According to PBE+D3(BJ), the (10-10) surface of wurtzite GeC [P63mc] (16.9 Å film, hydrogen-capped) has an E_vac − E_CBM of 1.9 eV.
At the r²SCAN+D3(BJ) level, a nanosheet of hexagonal InGaTe₂ [#186] (2-layer slab) (remark: doubtful) shows an E_vac − E_CBM of 3.9 eV.